Calculated properties

Zr4RhAl in No. 97 by DFT (r2SCAN) → absorption cross section per unit volume of a small sphere in water from 400 to 700 nm 16 μm²/μm³, absorption cross section per unit volume of a small sphere in water from 700 to 1350 nm 4.1 μm²/μm³
TiPdIn2 in No. 123 by DFT (r2SCAN) → absorption cross section per unit volume of a small sphere in water from 400 to 700 nm 14 μm²/μm³, absorption cross section per unit volume of a small sphere in water from 700 to 1350 nm 5.9 μm²/μm³
SrRh12B6 in No. 166 by DFT (r2SCAN) → absorption cross section per unit volume of a small sphere in water from 400 to 700 nm 14 μm²/μm³, absorption cross section per unit volume of a small sphere in water from 700 to 1350 nm 4.5 μm²/μm³
ScHfCuGa in F-43m by DFT (r2SCAN) → absorption cross section per unit volume of a small sphere in water from 400 to 700 nm 16 μm²/μm³, absorption cross section per unit volume of a small sphere in water from 700 to 1350 nm 5.3 μm²/μm³
SrPd5Bi2 in Immm by DFT (r2SCAN) → absorption cross section per unit volume of a small sphere in water from 400 to 700 nm 24 μm²/μm³, absorption cross section per unit volume of a small sphere in water from 700 to 1350 nm 6.1 μm²/μm³
BaPdAs in P-6m2 by r2SCAN+rVV10 → absorption cross section per unit volume of a small sphere in water from 400 to 700 nm 29 μm²/μm³, absorption cross section per unit volume of a small sphere in water from 700 to 1350 nm 8.7 μm²/μm³
ordered Sn0.5Ge0.5As0.5P0.5 in No. 156 by r2SCAN+rVV10 → absorption cross section per unit volume of a small sphere in water from 400 to 700 nm 7.7 μm²/μm³, absorption cross section per unit volume of a small sphere in water from 700 to 1350 nm 1.9 μm²/μm³
Ba2CaPd4Sb3 in No. 115 by r2SCAN+rVV10 → absorption cross section per unit volume of a small sphere in water from 400 to 700 nm 19 μm²/μm³, absorption cross section per unit volume of a small sphere in water from 700 to 1350 nm 8.0 μm²/μm³
YSc2Zr3N6 in No. 12 by DFT (r2SCAN) → absorption cross section per unit volume of a small sphere in water from 400 to 700 nm 40 μm²/μm³, absorption cross section per unit volume of a small sphere in water from 700 to 1350 nm 4.3 μm²/μm³
Ca3Mg2Ga4 in No. 12 by DFT (r2SCAN) → absorption cross section per unit volume of a small sphere in water from 400 to 700 nm 20 μm²/μm³, absorption cross section per unit volume of a small sphere in water from 700 to 1350 nm 5.9 μm²/μm³
Ni4Zn3Al in No. 123 by DFT (r2SCAN) → absorption cross section per unit volume of a small sphere in water from 400 to 700 nm 25 μm²/μm³, absorption cross section per unit volume of a small sphere in water from 700 to 1350 nm 5.7 μm²/μm³
V2RuN in R3m by DFT (r2SCAN) → absorption cross section per unit volume of a small sphere in water from 400 to 700 nm 7.0 μm²/μm³, absorption cross section per unit volume of a small sphere in water from 700 to 1350 nm 2.3 μm²/μm³
La2Mg4PdPt in Amm2 by DFT (r2SCAN) → absorption cross section per unit volume of a small sphere in water from 400 to 700 nm 21 μm²/μm³, absorption cross section per unit volume of a small sphere in water from 700 to 1350 nm 5.4 μm²/μm³
NiPtTe2 in No. 156 by r2SCAN+rVV10 → absorption cross section per unit volume of a small sphere in water from 400 to 700 nm 22 μm²/μm³, absorption cross section per unit volume of a small sphere in water from 700 to 1350 nm 5.9 μm²/μm³
Ca2Rh3ZnGa4 in P-4m2 by DFT (r2SCAN) → absorption cross section per unit volume of a small sphere in water from 400 to 700 nm 24 μm²/μm³, absorption cross section per unit volume of a small sphere in water from 700 to 1350 nm 4.0 μm²/μm³
Sc2Mg3Al3 in No. 187 by DFT (r2SCAN) → absorption cross section per unit volume of a small sphere in water from 400 to 700 nm 16 μm²/μm³, absorption cross section per unit volume of a small sphere in water from 700 to 1350 nm 4.1 μm²/μm³
Cu2PdTe4 in No. 74 by DFT (r2SCAN) → absorption cross section per unit volume of a small sphere in water from 400 to 700 nm 35 μm²/μm³, absorption cross section per unit volume of a small sphere in water from 700 to 1350 nm 5.7 μm²/μm³
Fe2Ni in No. 164 by DFT (r2SCAN) → absorption cross section per unit volume of a small sphere in water from 400 to 700 nm 15 μm²/μm³, absorption cross section per unit volume of a small sphere in water from 700 to 1350 nm 5.7 μm²/μm³
La2Pd5Ga5 in No. 47 by DFT (r2SCAN) → absorption cross section per unit volume of a small sphere in water from 400 to 700 nm 24 μm²/μm³, absorption cross section per unit volume of a small sphere in water from 700 to 1350 nm 6.0 μm²/μm³
Sc2Zn17 in No. 166 by DFT (r2SCAN) → absorption cross section per unit volume of a small sphere in water from 400 to 700 nm 8.9 μm²/μm³, absorption cross section per unit volume of a small sphere in water from 700 to 1350 nm 4.6 μm²/μm³
LaCuSi2 in No. 63 by DFT (r2SCAN) → absorption cross section per unit volume of a small sphere in water from 400 to 700 nm 14 μm²/μm³, absorption cross section per unit volume of a small sphere in water from 700 to 1350 nm 5.4 μm²/μm³
Tl2Se in No. 164 by r2SCAN+rVV10 → absorption cross section per unit volume of a small sphere in water from 400 to 700 nm 5.7 μm²/μm³, absorption cross section per unit volume of a small sphere in water from 700 to 1350 nm 1.3 μm²/μm³
Y3Ag4Ge2Si2 in No. 71 by DFT (r2SCAN) → absorption cross section per unit volume of a small sphere in water from 400 to 700 nm 11 μm²/μm³, absorption cross section per unit volume of a small sphere in water from 700 to 1350 nm 5.7 μm²/μm³
Hf6ON2 in P-31m by DFT (r2SCAN) → absorption cross section per unit volume of a small sphere in water from 400 to 700 nm 15 μm²/μm³, absorption cross section per unit volume of a small sphere in water from 700 to 1350 nm 8.5 μm²/μm³
cubic ErH3 by DFT (r2SCAN) → absorption cross section per unit volume of a small sphere in water from 400 to 700 nm 13 μm²/μm³, absorption cross section per unit volume of a small sphere in water from 700 to 1350 nm 3.8 μm²/μm³
LaMg6In4 in No. 187 by DFT (r2SCAN) → absorption cross section per unit volume of a small sphere in water from 400 to 700 nm 11 μm²/μm³, absorption cross section per unit volume of a small sphere in water from 700 to 1350 nm 3.1 μm²/μm³
BaMg4In8 in I4/mmm by DFT (r2SCAN) → absorption cross section per unit volume of a small sphere in water from 400 to 700 nm 8.8 μm²/μm³, absorption cross section per unit volume of a small sphere in water from 700 to 1350 nm 2.7 μm²/μm³
Y2Ga7 in No. 164 by DFT (r2SCAN) → absorption cross section per unit volume of a small sphere in water from 400 to 700 nm 10 μm²/μm³, absorption cross section per unit volume of a small sphere in water from 700 to 1350 nm 3.0 μm²/μm³
Y3Mg3Pt2Al in No. 189 by DFT (r2SCAN) → absorption cross section per unit volume of a small sphere in water from 400 to 700 nm 21 μm²/μm³, absorption cross section per unit volume of a small sphere in water from 700 to 1350 nm 5.2 μm²/μm³
Pd9Ag2Sb in No. 123 by DFT (r2SCAN) → absorption cross section per unit volume of a small sphere in water from 400 to 700 nm 18 μm²/μm³, absorption cross section per unit volume of a small sphere in water from 700 to 1350 nm 4.0 μm²/μm³
CaLaPdSn2 in No. 12 by DFT (r2SCAN) → absorption cross section per unit volume of a small sphere in water from 400 to 700 nm 17 μm²/μm³, absorption cross section per unit volume of a small sphere in water from 700 to 1350 nm 5.7 μm²/μm³
ZrNiRuIn in F-43m by DFT (r2SCAN) → absorption cross section per unit volume of a small sphere in water from 400 to 700 nm 12 μm²/μm³, absorption cross section per unit volume of a small sphere in water from 700 to 1350 nm 5.3 μm²/μm³